Computed values

formula, space group, case, theory, remark, result
CdTiAlGa, Pmm2, -, HISS, -, calculated Eg 0.00 eV
Zr5RuSb3, P6_3/mcm, "neutral point defect V_Sb, 36-atom host supercell", TASK, -, N(E) within ~0.4 eV of EF 0.667 states/eV per atom
Cu2CrGaO4, C2/m, "Pb substituting for Cu, 1 in 8", r2SCAN+rVV10, -, calculated occupied-unoccupied gap 0.000 eV
Fe2B2O5, P-1, "neutral point defect V_O (site 5 of 5), 36-atom host supercell", DFT (PBEsol), -, average outward displacement of the defect's nearest neighbors -0.338 angstrom; largest atomic shift in the host crystal 0.490 angstrom
Fe5Pd, P2/m, -, TM, -, N(E) within ~0.4 eV of EF 0.778 states/eV per atom; electron spin polarization in an energy window around EF -50.99 %; largest atomic spin magnetic moment 2.905 μB
Cr2HfZrN4, R3m, "point defect C_N (site 4 of 8), doped with 12.5% carbon", TM, -, N(E) within ~0.4 eV of EF 0.320 states/eV per atom; electron spin polarization in an energy window around EF -10.37 %; total spin moment ms of the cell 7.974 μB; largest atomic spin magnetic moment 2.201 μB
MgGaAlSe2Te2, C2, -, r2SCAN meta-GGA, -, calculated Eg 2.00 eV
Mg6La2Ge3, -, "(10-10) thin film, ~7 Å thick, indexed on the ordered crystal's axes, outermost Ge replaced by Sn", optB86b-vdW, -, N(E) within ~0.2 eV of EF 0.560 states/eV per atom
Sr2Ca3Zn2, P-1, -, rev-vdW-DF2, -, N(E) within ~0.4 eV of EF 1.148 states/eV per atom
SrCo4Ge6, -, "(001) film, about 8 Å thick (on the ordered crystal's own axes), with Pb for the outermost Ge", DFT (PBEsol), -, calculated Eg 0.00 eV
Ti8In, I4/mmm, -, PET-MAD-S 1.6 (machine-learned potential), -, C44 77.45 GPa; Poisson's ratio (Hill) 0.298; longitudinal acoustic velocity (polycrystalline average) 5.606 km/s; transverse wave speed cT in a polycrystalline solid 3.005 km/s; θD from the mean sound velocity 383.0 K
HfTiSiGeO8, Imm2, -, SCAN, doubtful: the cell and its end members may not have kept one structure, mixing enthalpy with respect to Imm2 HfTiGe2O8 and Imm2 HfTiSi2O8 2.830 meV atom⁻¹